crystal  case  method  remark  switching barrier [meV per 8-atom cell]
single layer of NbOI2-type NbOCl2  uniform polarization reversal at fixed lattice  LDA  not checked against measurements  2.68
an NbOI2-type monolayer of NbOBr2  uniform polarization reversal at fixed lattice  PBEsol  not checked against measurements  11.22
an NbOI2-type monolayer of NbOI2  at +2% strain along the metal-oxygen chain axis with the other axis held, uniform polarization reversal at fixed lattice  r2SCAN+rVV10  not checked against measurements  70.57